| Compound | Space group | Case | Functional | Remark | Result |
|---|---|---|---|---|---|
| (NH4)8IrO4(IO4)7 | P-4, no. 81 | - | HSE06+D3 | - | theoretical energy gap including spin-orbit interaction 2.40 eV; density 3.24 g cm⁻³; signed distance to the hull of all other phases (positive above) 366 meV/atom |
| Sr23SnW7MoO48 | P-1 | - | r²SCANh | - | theoretical electronic band gap 1.9 eV |
| Au3GaAl8 | Pm-3m | - | r2SCAN meta-GGA | - | theoretical electronic band gap 0.0 eV |
| diammonium squarate | C2/m, no. 12 | - | r²SCAN+rVV10 | - | bulk modulus 30 GPa |
| Ti25Pd27Sn26 | R3, no. 146 | - | r2SCAN meta-GGA | the magnetic order is undecided | site magnetic moment (max.) 0.36 μB; μ_0M 0.03 T; magnitude of the spin polarization at the Fermi level 35 %; magnetic energy difference ΔE = E_other − E_FM (lowest-energy other order) 0.0 meV per magnetic atom |
| Sn2RuTe2 | P21, no. 4 | (100) surface | r²SCAN+rVV10 | - | E_vac − E_VBM 4.5 eV |
| Sm2MgPdO6 | P21/c | - | HSE06 hybrid DFT | 4f levels left out | theoretical electronic band gap 3.4 eV |
| K2La2Se3 | R-3m | (0001) surface | r²SCAN+rVV10 | - | E_surf 0.2 J/m2 |